Computed values

DFT-r2SCAN run on Pd₃YAs₂ (P-3m1, No. 164) finished: ρλ figure of merit along the worst transport axis = 15.9 ×10⁻¹⁶ Ω m²
DFT-r2SCAN run on SnInAgY (Pmmm, No. 47) finished: ρλ figure of merit along the worst transport axis = 17.8 ×10⁻¹⁶ Ω m²